Computed values

Crystal, Symmetry, Case, Method, Remark, Isotropic ¹¹B hyperfine coupling constant [MHz], Axial part b of the boron-11 hyperfine tensor (where A∥ = a + 2b) [MHz]
h-boron nitride, P6₃/mmc, "O–Al complex (O_N–Al_B), at the measured lattice, charge 0, spin 1/2, about Cs symmetry, nucleus: B with 3 N at 1.44 to 1.45 Å, 2.56 Å from the atom with the most spin, mean of 2 alike", HSE, in a test radical the isotropic part was over 25% off the all-electron value, -0.66, -1.18